1. HfScCu [No. 123]: r2SCAN density 8.400 g/cc, average nearest-neighbor distance 2.817 Å, unit-cell edge length a 3.165 Å, lattice parameter c 11.32 Å, average distance from the Sc site to its 13 nearest neighbors 3.081 Å
2. Li$_{2}$YScS$_{4}$ [No. 10]: r2SCAN density 2.986 g/cc, average nearest-neighbor distance 2.642 Å, unit-cell edge length a 6.508 Å, unit-cell edge length b 3.803 Å, lattice parameter c 6.587 Å, conventional unit cell angle β 109.7 °
3. Rb2HfCl2I4 [C2/m]: r2SCAN density 4.434 g/cc, average nearest-neighbor distance 2.858 Å, unit-cell edge length a 13.04 Å, unit-cell edge length b 8.188 Å, lattice parameter c 6.591 Å, conventional unit cell angle β 98.98 °
4. Ca$_{4}$Cu [No. 221]: r2SCAN density 2.004 g/cc, average nearest-neighbor distance 3.088 Å, unit-cell edge length a 5.703 Å, average distance from the Cu site to its 6 nearest neighbors 2.851 Å